With MACE-MPA-0 (machine-learned potential), we obtain for a trigonal Hg3Zn2CdS3Se3(10-10) slab in P31m, #157 (slab thickness = 12.4 Å) a surface energy per unit area of 0.2 J m-2.